Simulation summary

At the DFT-r2SCAN level, SrY2InO [P4/mmm] shows a real permittivity ε′ at 633 nm of -4.0 and an ε2 at 633 nm of 21.
According to DFT-r2SCAN, monoclinic Au6Mg2Pd [No. 12] has a real permittivity ε′ at 633 nm of -13 and an ε2 at 633 nm of 11.
According to DFT-r2SCAN, TaWAl2 [Pm] has a real permittivity ε′ at 633 nm of 8.9 and an ε2 at 633 nm of 24.
According to DFT-r2SCAN, ScZr4 [I4/m] has a real permittivity ε′ at 633 nm of -4.9 and an ε2 at 633 nm of 17.
According to DFT-r2SCAN, CaY2Mg [P4mm] has a real permittivity ε′ at 633 nm of -3.6 and an ε2 at 633 nm of 15.
According to r2SCAN+rVV10, rhombohedral Ba4ClPt2 [No. 166] has a real permittivity ε′ at 633 nm of -0.89 and an ε2 at 633 nm of 3.5.
According to DFT-r2SCAN, hexagonal Al7C3N3 [No. 186] has a real permittivity ε′ at 633 nm of 5.6 and an ε2 at 633 nm of 0.37.
At the DFT-r2SCAN level, TaV5Pt2 [P-4m2] shows a real permittivity ε′ at 633 nm of -7.1 and an ε2 at 633 nm of 39.
At the DFT-r2SCAN level, rhombohedral Ca3Cu2Mg7 [No. 166] shows a real permittivity ε′ at 633 nm of -14 and an ε2 at 633 nm of 6.1.
At the r2SCAN+rVV10 level, monoclinic Nb2NiS2Se4 [No. 12] shows a real permittivity ε′ at 633 nm of 11 and an ε2 at 633 nm of 10.
At the DFT-r2SCAN level, rhombohedral AgAu4CuZn2 [No. 166] shows a real permittivity ε′ at 633 nm of -16 and an ε2 at 633 nm of 2.5.
According to r2SCAN+rVV10, cubic antiperovskite AlLa3N has a real permittivity ε′ at 633 nm of -8.5 and an ε2 at 633 nm of 18.
According to DFT-r2SCAN, tetragonal NiPd2Pt2 [No. 139] has a real permittivity ε′ at 633 nm of -18 and an ε2 at 633 nm of 20.
According to DFT-r2SCAN, trigonal As2PSc3 [No. 164] has a real permittivity ε′ at 633 nm of 8.8 and an ε2 at 633 nm of 13.
According to DFT-r2SCAN, hexagonal AcAu2Pd3 [No. 191] has a real permittivity ε′ at 633 nm of -0.46 and an ε2 at 633 nm of 22.
According to DFT-r2SCAN, LaNi5In7 [Imm2] has a real permittivity ε′ at 633 nm of 1.6 and an ε2 at 633 nm of 18.